Relaxed structures from a DFT study of Bi on As's site at the As core of the 90° Shockley partial in GaAs (F-43m)

They can include metastable forms and reference structures, such as a clean host or a free molecule. Learned potentials proposed many of the starting structures, and made any amorphous part.

The defect in the dipole's cell (As287BiGa288, charge -2), relaxed in r2SCAN:
576
Lattice="19.6274 -19.6999 0.0151 21.968 19.6999 -0.0305 0 0 16.0337" pbc="T T T"
As 20.445 -16.825 0.04
Ga 22.73 -15.995 0.029
As 15.685 -13.531 0.028
As 22.63 -13.537 0.017
Ga 18.004 -12.711 0.025
As 10.98 -10.247 0.03
As 17.969 -10.249 0.016
Ga 13.313 -9.414 0.007
Ga 20.288 -9.435 0.009
As 20.319 -6.976 0.005
Ga 8.595 -6.114 0.024
Ga 15.699 -6.138 0.004
As 36.238 -3.786 -0.001
As 8.504 -3.658 0.027
Ga 3.82 -2.868 0.036
Ga 18.182 -2.868 -0.003
As 18.522 -0.424 -0.004
As 38.29 -0.436 0.019
As 35.463 2.82 0.032
As 21.14 2.873 -0.012
Ga 37.769 3.707 0.02
Ga 16.643 3.754 -0.008
As 30.599 6.119 0.019
As 16.713 6.188 -0.006
As 23.584 6.162 -0.009
Ga 19.006 6.998 -0.008
Ga 25.917 6.973 -0.005
Ga 32.942 6.962 0.007
As 19.023 9.444 -0.002
As 25.949 9.436 -0.002
Ga 14.439 10.198 0.013
Ga 21.323 10.264 -0.004
Ga 28.274 10.261 0.006
As 14.418 12.628 0.05
As 21.286 12.716 0.003
As 28.247 12.726 -0.001
Ga 16.696 13.475 -0.007
Ga 23.588 13.54 0.001
As 23.486 15.993 0.005
Ga 18.865 16.797 0.006
Ga 31.894 -3.018 0.138
As 3.494 -0.415 0.115
Ga 1.169 0.42 0.081
Ga 7.914 0.398 0.067
Ga 30.593 3.633 0.057
Ga 13.885 0.62 0.268
As 32.49 -0.633 0.695
Ga 11.644 0.611 1.305
As 34.741 -0.611 1.829
Ga 12.177 -6.048 1.95
As 12.239 -3.566 1.857
As 28.747 -0.464 1.883
Ga 24.302 0.424 1.926
As 10.972 2.932 1.897
Ga 8.707 7.012 1.943
As 16.993 -16.819 2.048
Ga 19.293 -15.987 2.043
As 19.174 -13.533 2.027
As 26.05 -13.506 1.992
Ga 14.47 -12.749 2.03
Ga 21.478 -12.715 2.018
As 14.464 -10.263 2.019
As 21.44 -10.26 2.01
As 28.308 -10.258 1.981
Ga 30.618 -9.505 1.988
Ga 9.817 -9.385 2.036
Ga 16.798 -9.435 2.021
Ga 23.742 -9.432 2.004
As 30.606 -7.081 1.987
As 16.835 -6.965 2.022
As 23.768 -6.98 1.997
As 9.828 -6.893 2.024
Ga 19.171 -6.153 2.01
Ga 26.074 -6.169 1.985
As 5.032 -3.671 2.045
As 19.295 -3.693 2.012
As 26.162 -3.714 1.973
Ga 35.12 -3.032 2.023
Ga 21.631 -2.858 1.99
Ga 28.471 -2.923 1.973
Ga 14.68 -2.808 1.98
As 21.948 -0.409 1.981
Ga 17.493 0.413 2.026
Ga 39.306 0.426 2.039
As 4.246 2.87 2.019
As 17.717 2.869 1.997
As 24.634 2.871 1.976
Ga 34.158 3.563 2.018
Ga 20.02 3.703 1.997
Ga 27.015 3.662 1.98
Ga 6.497 3.754 1.97
Ga 13.215 3.821 1.965
As 27.089 6.137 1.993
As 34.101 6.071 2.005
As 13.274 6.238 1.994
As 20.128 6.159 1.998
Ga 15.58 6.982 2.002
Ga 22.439 6.987 1.997
Ga 29.435 6.955 2.028
As 15.588 9.413 2.014
As 22.474 9.445 2.003
As 29.461 9.441 2.012
Ga 17.873 10.249 2.007
Ga 24.789 10.27 2.003
As 17.832 12.695 2.015
As 24.764 12.73 2.008
Ga 20.119 13.524 2.009
Ga 27.081 13.57 2.009
As 20.011 15.975 2.014
Ga 22.29 16.814 2.008
As 21.991 19.272 2.026
Ga 32.897 -6.308 2.083
Ga 7.351 -2.792 2.077
As 15.205 -0.399 2.058
Ga 4.674 0.424 2.099
As 31.7 2.771 2.096
As 32.865 -3.883 2.169
As 7.053 -0.338 2.22
Ga 31.011 0.381 2.331
As 11.755 -0.36 3.635
Ga 11.191 -2.748 3.918
Ga 27.657 0.378 3.89
Ga 9.862 3.801 3.928
As 9.85 6.231 3.939
As 20.444 -16.828 4.047
Ga 22.733 -15.998 4.039
As 15.675 -13.546 4.032
As 22.619 -13.547 4.024
Ga 17.996 -12.723 4.028
Ga 24.91 -12.724 4.011
As 10.981 -10.261 4.032
As 17.968 -10.262 4.02
As 24.864 -10.278 4.005
Ga 27.159 -9.479 3.99
Ga 13.303 -9.389 4.014
Ga 20.286 -9.443 4.013
As 20.322 -6.986 4.007
As 27.153 -7.047 3.99
As 13.321 -6.898 3.989
Ga 29.463 -6.332 3.989
Ga 22.635 -6.155 3.998
Ga 15.676 -6.109 4.024
Ga 8.675 -6 4.036
As 29.451 -3.92 3.962
As 22.748 -3.7 3.988
As 15.772 -3.643 4.031
As 8.704 -3.494 4.042
Ga 3.788 -2.878 4.038
Ga 25.063 -2.875 3.973
Ga 18.153 -2.849 4.014
As 3.453 -0.423 4.044
As 25.339 -0.424 3.956
As 38.098 -0.432 3.971
Ga 1.131 0.415 4.044
Ga 14.052 0.397 4.045
Ga 20.851 0.422 4.015
Ga 35.715 0.4 3.992
As 28.148 2.817 4.005
As 14.287 2.871 3.954
As 21.152 2.873 3.996
As 35.417 2.851 4.015
As 7.58 2.996 3.998
Ga 16.584 3.682 3.996
Ga 23.488 3.702 3.985
Ga 37.75 3.691 4.007
As 16.686 6.135 4.004
As 23.597 6.164 3.995
Ga 32.94 6.942 4.016
Ga 12.141 7.017 3.995
Ga 18.983 6.97 4.003
Ga 25.93 6.986 3.995
As 12.131 9.44 3.996
As 19.01 9.423 4.01
As 25.972 9.457 4.001
Ga 14.442 10.195 4.021
Ga 21.31 10.254 4.008
Ga 28.3 10.308 4.008
As 21.272 12.708 4.015
As 28.308 12.79 4.006
Ga 16.683 13.498 4.027
Ga 23.573 13.532 4.01
As 23.46 15.986 4.013
Ga 18.843 16.814 4.011
As 36.22 -3.756 4.066
As 18.506 -0.406 4.072
Ga 30.569 3.617 4.093
As 30.592 6.106 4.051
As 14.422 12.618 4.053
Ga 31.674 -3.052 4.157
Ga 8.084 0.609 4.303
As 31.138 -0.646 4.574
Ga 10.319 0.603 5.336
As 28.869 -0.637 5.744
Ga 28.409 -3.036 5.95
As 10.947 2.926 5.909
As 16.954 -16.83 6.05
Ga 19.264 -16.005 6.045
As 19.157 -13.547 6.036
As 26.045 -13.508 6.028
Ga 14.505 -12.709 6.036
Ga 21.464 -12.729 6.028
As 21.426 -10.272 6.02
As 28.306 -10.266 5.994
As 14.483 -10.237 6.015
Ga 30.609 -9.486 6.014
Ga 9.82 -9.394 6.037
Ga 16.812 -9.427 6.022
Ga 23.727 -9.448 6.007
As 30.594 -7.064 6.017
As 16.85 -6.966 6.013
As 23.745 -6.999 6.005
As 9.829 -6.902 6.037
Ga 19.183 -6.154 6.011
Ga 26.051 -6.206 5.996
Ga 12.174 -6.052 6.014
As 26.107 -3.76 5.984
As 5.005 -3.701 6.03
As 19.309 -3.699 6.003
As 12.227 -3.564 6.01
Ga 21.645 -2.866 5.998
Ga 35.038 -2.898 6.047
Ga 7.31 -2.812 6.025
As 21.967 -0.419 6.003
As 34.741 -0.443 6.021
Ga 24.286 0.431 5.975
Ga 39.219 0.408 6.014
As 4.238 2.874 6.03
As 17.696 2.864 6.007
As 24.619 2.878 5.994
Ga 13.237 3.718 5.968
Ga 20.014 3.69 5.998
Ga 26.982 3.689 5.985
Ga 6.501 3.753 6.027
As 20.124 6.15 6.005
As 34.153 6.147 6.02
As 13.261 6.165 5.985
As 27.079 6.156 6.003
Ga 8.71 6.999 5.959
Ga 15.56 6.96 6.007
Ga 22.438 6.976 6.001
Ga 29.42 6.984 6.029
As 15.579 9.397 6.021
As 22.471 9.434 6.008
As 29.456 9.459 6.017
Ga 17.865 10.243 6.014
Ga 24.787 10.255 6.007
As 17.827 12.691 6.028
As 24.754 12.714 6.009
Ga 20.109 13.538 6.015
Ga 27.068 13.546 6.006
As 20 15.993 6.021
Ga 22.282 16.827 6.015
As 21.965 19.284 6.01
Ga 32.891 -6.286 6.057
As 32.838 -3.868 6.106
Ga 14.636 -2.779 6.058
As 6.762 -0.402 6.104
Ga 4.484 0.411 6.074
Ga 17.315 0.42 6.069
As 31.89 2.843 6.087
Ga 34.23 3.677 6.052
As 14.923 -0.329 6.198
Ga 32.416 0.431 6.297
As 10.206 -0.388 7.642
Ga 10.816 -2.775 7.919
As 25.463 -0.426 7.919
Ga 27.857 0.397 7.858
Ga 9.876 3.772 7.928
As 20.431 -16.831 8.049
Ga 22.719 -16.004 8.042
As 15.674 -13.543 8.045
As 22.619 -13.548 8.032
Ga 17.992 -12.719 8.042
Ga 24.899 -12.692 8.019
As 10.983 -10.253 8.046
As 17.965 -10.255 8.032
As 24.863 -10.254 8.014
Ga 27.164 -9.462 7.998
Ga 13.314 -9.417 8.024
Ga 20.283 -9.439 8.026
As 20.317 -6.98 8.021
As 27.164 -7.028 8.004
As 13.353 -6.942 7.996
Ga 29.463 -6.257 8.017
Ga 22.634 -6.156 8.013
Ga 8.597 -6.116 8.042
Ga 15.7 -6.14 8.02
As 29.471 -3.833 7.987
As 8.506 -3.659 8.044
As 15.827 -3.683 8.012
As 22.753 -3.697 8.007
As 36.187 -3.732 8.049
Ga 3.813 -2.867 8.045
Ga 18.186 -2.869 8.013
Ga 25.074 -2.87 7.995
As 18.525 -0.425 8.011
As 38.153 -0.429 8.04
Ga 20.845 0.421 7.991
As 28.185 2.846 7.96
As 35.43 2.807 8.042
As 7.634 2.878 8.007
As 21.142 2.87 8.005
As 14.362 3.003 8.005
Ga 30.588 3.65 8.042
Ga 23.478 3.702 8.001
Ga 37.734 3.69 8.034
Ga 16.644 3.754 8.011
As 30.598 6.129 8.023
As 9.843 6.205 7.959
As 16.713 6.188 8.015
As 23.587 6.159 8.009
Ga 12.141 6.985 7.986
Ga 19.005 6.999 8.01
Ga 25.92 6.97 8.013
Ga 32.947 6.952 8.029
As 12.134 9.413 7.992
As 19.023 9.445 8.017
As 25.95 9.434 8.016
Ga 14.434 10.206 8.02
Ga 21.321 10.269 8.011
Ga 28.276 10.259 8.029
As 14.404 12.635 8.045
As 21.281 12.721 8.015
As 28.249 12.724 8.019
Ga 16.665 13.523 8.021
Ga 23.583 13.544 8.013
As 23.479 15.997 8.012
Ga 18.822 16.818 8.022
Ga 31.73 -3.013 8.098
As 3.465 -0.416 8.111
Ga 35.782 0.324 8.131
Ga 1.124 0.411 8.062
Ga 7.917 0.397 8.083
Ga 13.885 0.622 8.287
As 32.207 -0.694 8.364
Ga 11.645 0.613 9.324
As 12.24 -3.568 9.873
As 28.699 -0.472 9.943
Ga 24.307 0.42 9.938
As 10.973 2.934 9.915
As 19.169 -13.539 10.042
As 26.047 -13.509 10.007
Ga 21.472 -12.721 10.034
As 14.467 -10.263 10.036
As 21.434 -10.265 10.027
As 28.306 -10.261 9.997
Ga 30.617 -9.5 10.008
Ga 16.799 -9.434 10.039
Ga 23.735 -9.438 10.022
As 30.607 -7.079 10.008
As 16.836 -6.965 10.039
As 23.757 -6.987 10.017
As 9.829 -6.897 10.041
Ga 19.173 -6.154 10.028
Ga 26.062 -6.179 10.007
Ga 12.177 -6.05 9.966
As 19.298 -3.694 10.029
As 26.15 -3.725 10.005
Ga 21.635 -2.86 10.01
Ga 28.459 -2.937 9.993
Ga 14.681 -2.808 9.996
As 21.951 -0.411 9.994
Ga 17.495 0.412 10.041
Ga 30.987 0.428 10.046
Ga 39.294 0.413 10.025
As 4.241 2.869 10.03
As 17.718 2.869 10.014
As 24.639 2.867 9.994
Ga 34.184 3.548 10.05
Ga 20.021 3.701 10.013
Ga 27.022 3.655 9.999
Ga 6.494 3.751 9.985
Ga 13.215 3.824 9.983
As 27.094 6.131 10.01
As 34.107 6.064 10.03
As 13.273 6.242 10.012
As 20.13 6.157 10.013
Ga 8.705 7.011 9.96
Ga 15.577 6.992 10.018
Ga 22.44 6.987 10.013
As 15.582 9.425 10.027
As 22.474 9.445 10.017
As 29.465 9.428 10.033
Ga 17.867 10.26 10.019
Ga 24.789 10.271 10.018
As 17.824 12.706 10.021
As 24.763 12.732 10.02
Ga 20.112 13.534 10.018
Ga 27.08 13.57 10.025
As 20.003 15.981 10.015
Ga 22.283 16.815 10.013
As 21.985 19.272 10.02
As 16.977 -16.827 10.058
Ga 19.275 -15.995 10.053
Ga 14.47 -12.749 10.051
Ga 9.819 -9.39 10.053
Ga 32.896 -6.271 10.071
As 32.876 -3.859 10.087
As 5.029 -3.67 10.056
Ga 7.348 -2.792 10.091
Ga 35.091 -2.828 10.063
As 15.207 -0.399 10.074
As 34.614 -0.444 10.127
Ga 4.661 0.422 10.098
As 31.714 2.796 10.06
Ga 29.445 6.936 10.052
As 7.043 -0.338 10.229
As 11.755 -0.36 11.651
Ga 11.19 -2.749 11.934
Ga 27.618 0.382 11.939
Ga 35.961 0.378 11.937
Ga 9.861 3.804 11.945
As 15.69 -13.535 12.05
As 22.619 -13.549 12.039
Ga 18.005 -12.715 12.045
Ga 24.908 -12.727 12.027
As 17.974 -10.255 12.038
As 24.862 -10.282 12.023
Ga 27.157 -9.484 12.006
Ga 13.304 -9.388 12.03
Ga 20.29 -9.44 12.032
As 27.148 -7.055 12.01
As 20.322 -6.984 12.027
As 13.321 -6.898 12.006
Ga 29.453 -6.329 12.006
Ga 22.634 -6.155 12.02
Ga 15.677 -6.109 12.04
As 29.452 -3.922 11.991
As 22.748 -3.702 12.013
As 36.236 -3.736 12.037
As 15.772 -3.642 12.047
Ga 3.786 -2.878 12.049
Ga 25.063 -2.88 12.005
Ga 18.153 -2.849 12.03
As 25.313 -0.427 11.98
Ga 1.141 0.416 12.038
Ga 20.854 0.421 12.03
As 28.153 2.81 12.026
As 14.287 2.871 11.97
As 21.154 2.872 12.012
As 7.578 2.998 12.014
Ga 16.582 3.686 12.012
Ga 23.491 3.7 12.001
Ga 37.753 3.703 12.028
As 16.684 6.14 12.018
As 9.851 6.234 11.956
As 23.599 6.164 12.01
Ga 32.948 6.94 12.032
Ga 12.141 7.024 12.014
Ga 18.982 6.969 12.015
Ga 25.932 6.985 12.009
As 12.134 9.448 12.015
As 19.01 9.422 12.017
As 25.972 9.457 12.017
Ga 14.441 10.217 12.034
Ga 21.309 10.255 12.02
Ga 28.303 10.302 12.026
As 21.272 12.708 12.022
As 28.307 12.786 12.022
Ga 16.687 13.521 12.032
Ga 23.572 13.534 12.022
As 23.46 15.987 12.02
Ga 18.871 16.818 12.031
As 20.439 -16.828 12.057
Ga 22.728 -16.001 12.052
As 10.982 -10.262 12.051
Ga 8.673 -6.001 12.051
As 8.701 -3.493 12.057
Ga 31.731 -3.197 12.116
As 3.46 -0.422 12.05
As 18.509 -0.406 12.087
As 38.287 -0.426 12.068
Ga 14.053 0.397 12.061
As 35.453 2.833 12.055
Ga 30.594 3.564 12.102
As 30.608 6.072 12.076
As 14.422 12.644 12.053
Ga 8.078 0.609 12.314
Bi 31.372 -0.571 12.575
Ga 10.314 0.602 13.349
As 28.831 -0.595 13.801
As 10.945 2.925 13.925
As 26.048 -13.504 14.045
Ga 14.52 -12.692 14.049
Ga 21.473 -12.722 14.046
As 21.433 -10.266 14.039
As 28.313 -10.258 14.011
As 14.489 -10.225 14.033
Ga 30.615 -9.471 14.034
Ga 16.818 -9.419 14.039
Ga 23.734 -9.442 14.026
As 16.851 -6.961 14.031
As 23.753 -6.994 14.025
As 30.613 -7.044 14.031
Ga 19.183 -6.151 14.03
Ga 26.058 -6.199 14.016
Ga 12.173 -6.051 14.03
As 26.132 -3.757 14.01
As 5.003 -3.699 14.045
As 19.306 -3.697 14.022
As 12.226 -3.564 14.026
Ga 28.429 -2.988 13.974
Ga 21.64 -2.865 14.018
Ga 35.108 -2.909 14.039
Ga 7.307 -2.811 14.041
As 21.959 -0.417 14.025
As 34.934 -0.435 13.996
Ga 24.273 0.435 13.999
Ga 39.378 0.43 14.049
As 4.237 2.876 14.045
As 17.696 2.865 14.021
As 24.622 2.88 14.012
Ga 13.235 3.717 13.984
Ga 20.014 3.69 14.013
Ga 26.988 3.695 14.001
Ga 6.5 3.756 14.043
As 13.261 6.165 14.001
As 20.124 6.151 14.019
As 27.08 6.159 14.02
As 34.17 6.174 14.043
Ga 8.712 7.005 13.978
Ga 15.558 6.966 14.021
Ga 22.438 6.977 14.015
Ga 29.429 6.965 14.046
As 15.577 9.406 14.034
As 22.47 9.435 14.022
As 29.459 9.447 14.034
Ga 17.869 10.235 14.023
Ga 24.786 10.256 14.022
As 17.839 12.679 14.022
As 24.753 12.715 14.024
Ga 20.123 13.527 14.032
Ga 27.067 13.548 14.02
As 20.024 15.978 14.034
Ga 22.304 16.821 14.036
As 16.978 -16.823 14.071
Ga 19.279 -15.995 14.066
As 19.169 -13.538 14.053
Ga 9.818 -9.393 14.052
As 9.827 -6.9 14.053
Ga 32.923 -6.295 14.091
As 32.902 -3.873 14.126
Ga 14.635 -2.779 14.074
As 6.76 -0.401 14.12
Ga 4.481 0.413 14.09
Ga 17.316 0.421 14.084
Ga 34.288 3.713 14.06
As 22.071 19.286 14.054
As 14.924 -0.33 14.213
As 31.954 2.867 14.162
Ga 32.738 0.532 14.558
As 10.203 -0.387 15.657
Ga 10.814 -2.774 15.935
As 25.449 -0.417 15.948
Ga 27.832 0.405 15.86
Ga 9.875 3.772 15.944
Ga 24.911 -12.676 16.037
As 24.882 -10.233 16.031
Ga 27.187 -9.431 16.014
As 27.207 -6.985 16.019
As 13.352 -6.94 16.014
Ga 22.636 -6.152 16.03
Ga 29.515 -6.19 16.027
As 15.824 -3.682 16.029
As 22.754 -3.694 16.024
As 29.57 -3.735 16.009
Ga 25.074 -2.863 16.004
Ga 20.84 0.424 16.012
Ga 35.989 0.372 15.997
As 28.182 2.849 15.981
As 7.633 2.879 16.023
As 14.362 3.001 16.021
Ga 23.476 3.706 16.015
As 9.844 6.205 15.976
Ga 12.142 6.983 16.002
As 12.137 9.412 16.007
